DFT results

| compound | symmetry | case | method | remark | result |
|---|---|---|---|---|---|
| tetragonal MgGa₂SiN₄ | #121 | - | TASK | - | computed TASK lowest direct band gap minus fundamental band gap 0.20 eV |
| orthorhombic Cu₃PSe₂S₂ | #31 | (110) slab | r²SCAN | - | E_surf 0.20 J/m² |
| tetragonal SrCu₂Al₉ | #141 | (112) slab | r²SCAN | - | E_surf 0.84 J/m² |
| monoclinic Li₃Ta₁₂O₃₁ | #6 | - | r²SCAN | - | V/N 12.8 A^3/atom |
| triclinic Sr₂₃Ni₂₄CrO₇₂ | #1 | - | r2SCAN+U | - | V/N 12.0 A^3/atom |
| TlBaAg2Te4 | I4mm | - | r2SCAN+rVV10 | - | G 17 GPa; Young's modulus (Y) 44 GPa |
| orthorhombic BaZnIn | #62 | - | r2SCAN+rVV10 | - | mass density 6.24 g/cm^3; energy relative to competing phases 48 meV atom⁻¹; energy of cohesion 2.61 eV per atom; DOS at E_F 0.74 per eV per atom |
| LaY2Ir | Pnma | - | r²SCAN | the magnetic order is undecided | magnetization M 0.09 Bohr magnetons per atom |
| orthorhombic NiTeO₃ | #62 | - | HSE | - | computed smallest direct gap 3.83 eV; mass density 6.68 g/cm^3; energy relative to competing phases 58 meV atom⁻¹ |
| rhombohedral Fe₈Al | #148 | (213̄1) slab | r²SCAN | - | E_surf 2.50 J/m² |
| pseudobrookite-type CoTi₂O₅ | - | - | r2SCAN+U | - | OH adsorption free energy 2.04 eV; O₂ evolution overvoltage 0.81 V; Gibbs free energy change for converting adsorbed OH to adsorbed O 1.99 eV |
| orthorhombic ZrTiMo | #74 | - | r²SCAN | - | V/N 18.5 A^3/atom |
| triclinic Ag₂VO₂(AsO₄) | #2 | (100) slab | r²SCAN | - | E_surf 0.50 J/m² |
| La3NiZn3 | Cmcm | - | r²SCAN | - | enthalpy of formation -0.31 eV per atom |
| orthorhombic Ag₂SnTe₂S | #36 | - | r2SCAN+rVV10 | - | enthalpy of formation -0.16 eV per atom |
| Sn2Sb2Te5 | P-3m1 | (0001) surface | the study of adsorption in HSE06+D4 (starting from r2SCAN+rVV10's structures) | - | O adsorption energy (HSE06+D4) 1.87 eV; S adsorption energy (HSE06+D4) 0.64 eV; ΔE_O* − ΔE_S* at the HSE06-D4 level 1.229 eV |